1. Be<sub>12</sub>Mn in I4/mmm: DFT (PBE) mean density of states in a window of roughly ±0.4 eV centred on E<sub>F</sub> 0.192 states/eV per atom, spin polarization near E<sub>F</sub> -18.29 %, maximum local spin moment 1.736 μ_B
2. SiC in P63/mmc: DFT (PBEsol) formation enthalpy 0.4 eV atom⁻¹ [measured: SiC (phase not stated): formation enthalpy = -65.3 kJ/mol (298 K)]
3. AlInN<sub>2</sub> in R-3m: PET-MAD-S 1.6 (machine-learned potential) G<sub>VRH</sub> 133.3 GPa, Hill-averaged Young's modulus 333.9 GPa, elastic stiffness coefficient c<sub>11</sub> 421.4 GPa, elastic stiffness coefficient c<sub>12</sub> 154.3 GPa, elastic stiffness coefficient c<sub>13</sub> 91.76 GPa, elastic stiffness coefficient c<sub>33</sub> 505.8 GPa
4. C<sub>2</sub>FV<sub>3</sub> in P-4m2, lattice parameters set to Ti<sub>3</sub>C<sub>2</sub>F values: r2SCAN meta-GGA mean density of states in a window of roughly ±0.2 eV centred on E<sub>F</sub> 0.728 states/eV per atom, spin polarization near E<sub>F</sub> 23.76 %, maximum local spin moment 1.515 μ_B
5. MoO<sub>8</sub>TaV in Cm, +1% [001] uniaxial strain: HSE06 hybrid DFT computed minimum direct band gap 2.780 eV
6. CNZr<sub>3</sub> in R-3, under biaxial strain of -3% in the (0001) plane, other dimensions fixed: DFT (PBEsol) mean density of states in a window of roughly ±0.2 eV centred on E<sub>F</sub> 0.681 states/eV per atom, E<sub>strain</sub> 41.54 meV per atom, mean biaxial stress (tension positive) -16.09 GPa
7. WC-type NbN in P-6m2: r2SCAN meta-GGA mean density of states in a window of roughly ±0.2 eV centred on E<sub>F</sub> 0.090 states/eV per atom, relative energy E<sub>rel</sub> vs. the P63/mmc (form 1) polymorph -241.6 meV per atom
8. MoSeTe, sheet: DFT (PBE) formation enthalpy -0.5 eV atom⁻¹